{"compound": "alpha-Ta2C", "space_group": "P-3m1", "system": "(10-10) surface, 10.8 Å film", "method": "GGA-PBEsol", "work function [eV]": 3.17}
{"compound": "(100) Ni2CoSi6 surface", "space_group": "Immm", "system": "t_film = 5.7 Å", "method": "r²SCAN", "work function [eV]": 4.97}
{"compound": "(11-20) Ga2SbBi surface", "space_group": "R3m", "system": "t_film = 6.7 Å", "method": "GGA-PBE", "work function [eV]": 4.33}
{"compound": "(100) palladium diphosphide surface", "space_group": "C2/c", "system": "t_film = 8.8 Å", "method": "GGA-PBE", "work function [eV]": 5.11}
{"compound": "Bi2Cu3", "space_group": "P-3m1", "system": "nanosheet, 3-layer", "method": "PBE+D3(BJ)", "work function [eV]": 4.14}
{"compound": "FeCu4Al5", "space_group": "P4/mmm", "system": "(101) surface, 11.5 Å film", "method": "DFT-LDA", "remark": "doubtful", "work function [eV]": 4.58}
{"compound": "Fe2Ni", "system": "(10-10) film, about 10 Å thick ({211} on the underlying cubic axes), with Ru for the outermost Fe", "method": "GGA-PBE", "work function [eV]": 4.62}
{"compound": "(001) rutile ruthenium dioxide surface", "system": "t_film = 6.2 Å", "method": "DFT-LDA", "work function [eV]": 4.91, "experimental value": "RuO2 (P42/mnm): work function 5 eV (approximate, electrode)"}
{"compound": "(100) D022 Ga3Nb surface", "system": "t_film = 7.7 Å", "method": "GGA-PBE", "work function [eV]": 4.39}
{"compound": "(001) Ti5Te4 surface", "space_group": "I4/m", "system": "t_film = 5.6 Å", "method": "optB88-vdW", "work function [eV]": 4.07}
{"compound": "Cu", "space_group": "Fm-3m", "system": "(001) surface, 10.9 Å film", "method": "rVV10", "work function [eV]": 4.82, "experimental value": "work function 4.6 eV (single crystal, (001) face)"}
{"compound": "(010) NiCoSi2 surface", "space_group": "Pmc21", "system": "t_film = 11.7 Å", "method": "r²SCAN", "work function [eV]": 4.17}
{"compound": "(11-20) GeSiCSn surface", "space_group": "P3m1", "system": "t_film = 5.6 Å", "method": "GGA-PBEsol", "work function [eV]": 4.96}
{"compound": "Al4Ti", "system": "film, in (100) orientation,, ~11 Å thick ({210} of the parent cubic lattice)", "method": "AM05", "work function [eV]": 4.20}
{"compound": "AuTlSe2", "space_group": "I-4m2", "system": "(100) surface, 5.5 Å film", "method": "r²SCAN", "remark": "doubtful: the cells may differ in a second way, such as a distortion that only some of them made, so their differences needn't come from the stated change", "work function [eV]": 5.04}
{"compound": "WSeTe", "space_group": "P63mc", "system": "sheet, 4 layers", "method": "vdW-DF-cx", "remark": "doubtful", "work function [eV]": 3.35}